Simulation summary

According to G₀W₀@HSE06, Li₂HfP₂ in P3̄m1 (start: HSE06) has a lowest direct HSE06+G0W0 bandgap of 1.55 eV and an Eg^dir − Eg (HSE06+G0W0) of 1.19 eV.